Simulation summary

| Crystal | System | Theory | Remark | Segregation energy from a substitutional site in bulk NiSi (negative if bound) (most stable site) [eV] |
|---|---|---|---|---|
| antimony substituted for silicon at the (011) twin boundary in MnP-structured NiSi | one solute atom per 0.66 nm² | PBEsol | not checked against measurements | -0.21 |